First-principles data

Task: estimate the harmonic transition-state theory on optB88-vdW//rev-vdW-DF2 result for the reaction between adsorbed cyclo[C(C(CH2)(CH3))CH(O)CHC(CH2)CHCH] and adsorbed O that yields adsorbed cyclo[C(C(CH2)2)CH(O)CHC(CH2)CHCH] and OH on Ru(0001) (remark: the same calculation in rev-vdW-DF2 missed its lab check on barriers).
Answer: log10 of the forward rate constant in site⁻¹ s⁻¹ at 200 °C and unit coverages 1.6, log10 of the forward rate constant in site⁻¹ s⁻¹ at 300 °C and unit coverages 3.6, log10 of the forward rate constant in site⁻¹ s⁻¹ at 400 °C and unit coverages 5.0 and log10 kb (s⁻¹ per site, unit coverages) at 300 °C 4.2

Q: What does harmonic transition-state theory on rev-vdW-DF2 give for MoCl5* + Al* → MoCl4* + AlCl* on Mo(110) (remark: this method missed its lab check on barriers; close to its periodic image, so may depend on the cell's size; only an estimate, as no saddle converged; further bonds break past the saddle)?
A: The log10 of the forward rate constant in site⁻¹ s⁻¹ at 200 °C and unit coverages is 9.0, the log10 of the forward rate constant in site⁻¹ s⁻¹ at 300 °C and unit coverages is 9.7, the log10 of the forward rate constant in site⁻¹ s⁻¹ at 400 °C and unit coverages is 10.1 and the log10 kb (s⁻¹ per site, unit coverages) at 300 °C is 0.1.

Q: What does harmonic transition-state theory on optB88-vdW//rev-vdW-DF2 give for the reaction CH2C(CH)CH2* → CH2C(C)CH2* + H* on Al-terminated θ-CuAl2(001) (remark: the same calculation in rev-vdW-DF2 missed its lab check on barriers; the surface itself rearranges)?
A: The log10 k_fwd (s⁻¹) at 200 °C is -2.9, the log10 k_fwd (s⁻¹) at 300 °C is 0.0, the log10 k_fwd (s⁻¹) at 400 °C is 2.0 and the log10 kb (s⁻¹ per site, unit coverages) at 300 °C is 2.2.

Q: What does harmonic transition-state theory on rev-vdW-DF2 give for the reaction CH3CH* → CH3* + CH* on Rh(111) (remark: this method missed its lab check on barriers)?
A: The log10 k_fwd (s⁻¹) at 200 °C is 3.3, the log10 k_fwd (s⁻¹) at 300 °C is 5.0, the log10 k_fwd (s⁻¹) at 400 °C is 6.2 and the log10 kb (s⁻¹ per site, unit coverages) at 300 °C is 3.0.

Q: What does harmonic transition-state theory on rev-vdW-DF2 give for the reaction Ti(Cp)* → Ti(cyclo[CCHCHCHCH])* + H* on Si/Ti-terminated C54-TiSi2(131) (axes a < b < c) (remark: this method missed its lab check on barriers)?
A: The log10 k_fwd (s⁻¹) at 200 °C is 4.3, the log10 k_fwd (s⁻¹) at 300 °C is 5.8, the log10 k_fwd (s⁻¹) at 400 °C is 6.8 and the log10 kb (s⁻¹ per site, unit coverages) at 300 °C is 8.2.

Q: What does harmonic transition-state theory on optB88-vdW//rev-vdW-DF2 give for the surface reaction CH3CHCH_ads → CH3CCH_ads + H_ads on single-crystal W(110) (remark: the same calculation in rev-vdW-DF2 missed its lab check on barriers; the saddle is mainly another motion than the bond's breaking)?
A: The log10 k_fwd (s⁻¹) at 200 °C is 12.0, the log10 k_fwd (s⁻¹) at 300 °C is 12.1, the log10 k_fwd (s⁻¹) at 400 °C is 12.2 and the log10 kb (s⁻¹ per site, unit coverages) at 300 °C is 0.0.